Simulation summary

With DFT-r2SCAN, we obtain for a neutral tungsten vacancy (V_W) (site 2 of 3) in hafnium tungsten nitride (HfW3N2) [#99] (24 atoms per supercell) a density of states within about 0.4 eV of the Fermi energy of 0.410 states/eV per atom.
With DFT-PBEsol, we obtain for a neutral N vacancy in Hf4ZnN2S [P-6m2] (32-atom cell, from the pure elements) a formation energy of 4.22 eV.